Computed values

1. N on O's site with added H near the interface of amorphous SiO2 on amorphous InGaZnO4, 6.3 Å into the amorphous InGaZnO4 from interface 2: hybrid DFT (HSE06) (remark: one site in one model; includes a wider rearrangement of the stack; an unsure charge correction; not checked against measurements) binding energy (positive if bound) relative to a free H atom (charge +2 before and after) 3.77 eV